Computed values

With DFT-PBE, we obtain for YTa2B3 [Cmcm] (no spin) a volume of 13.6 Å³ per atom. Calculations on Cs3SbTe4 [P-421c, no. 114] with DFT-r2SCAN yield an energy of formation of -0.86 eV per atom. With DFT-PBE, we obtain for La2CCl2 [P-3m1] a volume of 28.9 Å³ per atom. Calculations on FeTeI [Pmmn, no. 59] with r2SCAN+rVV10 yield a net moment of 0.00 μB per atom. With r2SCAN+D4, we obtain for (NS2)(AsF6) [C2/m] a density of 2.76 g/cm³ and an energy above competing phases of 76 meV/atom. As measured, (NS2)(AsF6) (C2/m) has a density of 2.66 g/cm³ (monoclinic, single crystal, 293 K, X-ray density, X-ray diffraction). With r2SCAN+rVV10, we obtain for Lu2HgSe4 [Fd-3m, no. 227] a volume of 27.3 Å³ per atom. Calculations on KInSnS4 [P2/m, no. 10] with r2SCAN+rVV10 yield a density of 3.65 g/cm³ and a cohesive energy of 3.65 eV/atom. In experiments on KInSnS4 (hexagonal), the density is 3.249 g/cm³ (X-ray density). Calculations on ordered inverse spinel dimagnesium titanate with r2SCANh yield a calculated band gap of 4.94 eV. Calculations on BaPdSbF [P4/nmm, no. 129] with DFT-r2SCAN yield a volume of 23.6 Å³ per atom. With DFT-r2SCAN, we obtain for double perovskite strontium yttrium ruthenate an energy of formation of -2.73 eV per atom. With DFT-r2SCAN, we obtain for beta-cadmium(II) oxalate a density of 4.03 g/cm³, an energy above competing phases of 86 meV/atom and a cohesive energy of 5.23 eV/atom. With DFT-PBE, we obtain for Li8Cu3Sb4 [P-43m, no. 215] an energy of formation of -0.44 eV per atom. Calculations on Cs2Pb3S4 [Ibam, no. 72] with DFT-HSE06 yield a calculated least direct gap of 1.86 eV. With DFT-HSE06, we obtain for Na4P2S7 [Cm, no. 8] a calculated band gap of 3.23 eV. With DFT-r2SCAN, we obtain for Ta3C2 [P63/mmc, no. 194] a bulk modulus of 289 GPa. Calculations on Ba9Pd [P21/m] with DFT-r2SCAN yield a largest atomic moment of 0.28 μB, a magnetisation of 0.00 T and a size of the spin polarisation at Fermi level of 6 %. Calculations on rhombohedral caesium lead fluoride with DFT-HSE06 yield a calculated band gap of 4.80 eV. Calculations on K3Cd2IrO6 [C2/m] with DFT-r2SCAN yield an energy of formation of -1.33 eV per atom. With DFT-r2SCAN, we obtain for Li2PdC2 [Immm] a net moment of 0.00 μB per atom. Calculations on CoFeF6 [P21/c] with DFT-HSE06 yield an energy of formation of -2.47 eV per atom. With r2SCAN+U, we obtain for LiNbO3-type manganese metastannate a largest atomic moment of 4.18 μB, a magnetisation of 0.00 T and a lead of parallel spins over the best other order of -17 meV per magnetic atom. With PBEsol+DMFT at 600 K with a fixed double counting, paramagnetic, we obtain for Fe3Ir3Ga2 [P-4m2, no. 115] (double counting: fixed, kelvin: 600) a paramagnet's gap by DMFT of 0.0 eV, a paramagnet's largest lasting local moment along one axis by DMFT of 2.7 μB and a largest instantaneous local moment along one axis by DMFT of 2.89 μB. With DFT-r2SCAN, we obtain for RbPb2O4 [P2/m, no. 10] a volume of 19.9 Å³ per atom. Calculations on Li2MnSb [Fm-3m, no. 225] with DFT-PBE yield a volume of 17.0 Å³ per atom.